Computed values

When Al migration by the vacancy mechanism in RuTi (space group Pm-3m) (on Ru's site, paired with a vacancy of Ru, rich limits set by the pure elements or spontaneous vacancies, ignoring other compounds) is calculated with RPBE on r2SCAN geometries (remark: the same calculation in r2SCAN missed its lab check; a structure wasn't relaxed in its final electronic state; an upper bound; diffusion in real samples may be far faster), the Q with thermal equilibrium vacancies (Ru-rich limit) is 6.45 eV and the Q with thermal equilibrium vacancies (Ti-rich limit) is 4.96 eV.